1. LuPt3Ge [#99]: HSE06 hybrid DFT lowest q = 0 optical phonon frequency ν_opt (minus sign if imaginary) 77.84 1/cm
2. AgCu [#123]: DFT (PBEsol) lowest q = 0 optical phonon frequency ν_opt (minus sign if imaginary) 161.6 1/cm
3. IrPtNi3Al5 [#99]: SevenNet-l3i5 (machine-learned potential) lowest q = 0 optical phonon frequency ν_opt (minus sign if imaginary) 29.79 1/cm
4. In5Ga2PSb6 [#160]: PET-OMat-S (machine-learned potential) lowest q = 0 optical phonon frequency ν_opt (minus sign if imaginary) 19.96 1/cm
5. Cs2UO2Cl4 [C2/m], +3% biaxial strain in the (010) plane: DFT (PBEsol) lowest q = 0 optical phonon frequency ν_opt (minus sign if imaginary) 23.88 1/cm, ⟨ε∞⟩ 2.904, polarization-averaged long-wavelength refractive index 1.704; vs expt.: unstrained Cs2UO2Cl4 (C2/m): refractive index 1.614 (at 589 nm, least principal value)
6. Cd4ZnSe5 [#166]: SevenNet-l3i5 (machine-learned potential) lowest q = 0 optical phonon frequency ν_opt (minus sign if imaginary) -52.43 1/cm
7. PdNi2Al [#123]: DFT (PBEsol) lowest q = 0 optical phonon frequency ν_opt (minus sign if imaginary) 154.2 1/cm
8. NiCo2Ge2 [#51]: PET-OMat-S (machine-learned potential) lowest q = 0 optical phonon frequency ν_opt (minus sign if imaginary) 70.74 1/cm
9. RbMg4PAs2 [#123]: DFT (PBEsol) lowest q = 0 optical phonon frequency ν_opt (minus sign if imaginary) 42.84 1/cm
10. LaCuF4 [P4/mmm]: PET-MAD-S 1.6 (machine-learned potential) lowest q = 0 optical phonon frequency ν_opt (minus sign if imaginary) -82.56 1/cm
11. Y5HfN6 [#12]: MACE-MPA-0 (machine-learned potential) lowest q = 0 optical phonon frequency ν_opt (minus sign if imaginary) 113.6 1/cm
12. TiCoNiZn [#216]: HSE06 hybrid DFT lowest q = 0 optical phonon frequency ν_opt (minus sign if imaginary) 196.0 1/cm
13. Sr3NiNb2O9 [#164]: MACE-MPA-0 (machine-learned potential) lowest q = 0 optical phonon frequency ν_opt (minus sign if imaginary) -70.97 1/cm
14. MnRh2In [#123], -1% isotropic strain within the (001) plane: SevenNet-0 (machine-learned potential) lowest q = 0 optical phonon frequency ν_opt (minus sign if imaginary) 111.5 1/cm
15. C2N2Se [Cmce]: MACE-MPA-0+D3(BJ) (machine-learned potential) (remark: doubtful: it relaxed to a cell whose proportions differ from the given one's by over 8%) lowest q = 0 optical phonon frequency ν_opt (minus sign if imaginary) -28.59 1/cm
16. BaBiN3 [#221]: MACE-MPA-0 (machine-learned potential) lowest q = 0 optical phonon frequency ν_opt (minus sign if imaginary) -139.6 1/cm
17. Ir2Co2NiAl5 [#12]: PET-OMat-S (machine-learned potential) lowest q = 0 optical phonon frequency ν_opt (minus sign if imaginary) 125.8 1/cm
18. Ir6CoSi7 [#123]: MACE-MPA-0 (machine-learned potential) lowest q = 0 optical phonon frequency ν_opt (minus sign if imaginary) -59.90 1/cm
19. Fe2Co2Ni3 [#65]: SevenNet-0 (machine-learned potential) lowest q = 0 optical phonon frequency ν_opt (minus sign if imaginary) -63.78 1/cm
20. InAlSbAs [#25]: DFT (PBEsol) lowest q = 0 optical phonon frequency ν_opt (minus sign if imaginary) 53.51 1/cm
21. Mn3Pt5 [#123]: PET-OMat-S (machine-learned potential) (remark: not the ground state) lowest q = 0 optical phonon frequency ν_opt (minus sign if imaginary) 44.79 1/cm
22. Ga2Al3N5 [#12]: SevenNet-l3i5 (machine-learned potential) lowest q = 0 optical phonon frequency ν_opt (minus sign if imaginary) 141.8 1/cm
23. Ge3Si3C4 [#44]: PET-OMat-S (machine-learned potential) lowest q = 0 optical phonon frequency ν_opt (minus sign if imaginary) 111.4 1/cm
24. RbCuAg2Se2 [#12]: r2SCAN+D3(BJ)-ATM lowest q = 0 optical phonon frequency ν_opt (minus sign if imaginary) 44.64 1/cm, ⟨ε∞⟩ 5.127, polarization-averaged long-wavelength refractive index 2.264